Calculated properties

When Ir2CoNiAl4 (P4mm, tetragonal) is calculated with PET-OMat-S (machine-learned potential), the arithmetic mean of the Voigt and Reuss shear moduli is 101.9 GPa, the Young's modulus E in the Hill approximation is 260.1 GPa, the single-crystal elastic constant C11 is 305.8 GPa, the single-crystal elastic constant C12 is 133.2 GPa, the single-crystal elastic constant C13 is 146.6 GPa and the single-crystal elastic constant C33 is 279.8 GPa.

We ran MACE-MPA-0 (machine-learned potential) on BaHgSi (P63/mmc, hexagonal) and found that its arithmetic mean of the Voigt and Reuss shear moduli is 26.24 GPa, its Young's modulus E in the Hill approximation is 65.44 GPa, its single-crystal elastic constant C11 is 89.88 GPa, its single-crystal elastic constant C12 is 28.08 GPa, its single-crystal elastic constant C13 is 25.96 GPa and its single-crystal elastic constant C33 is 57.44 GPa.